Compound & Symmetry & System & Functional & N(E) within ~0.4 eV of E$_F$ [states/eV per atom] \\
\hline
ordered SnTaTe$_{0.25}$Se$_{0.75}$ & I4mm, no. 107 & under biaxial strain of +2% in the (001) plane & r2SCAN+SOC & 0.389 \\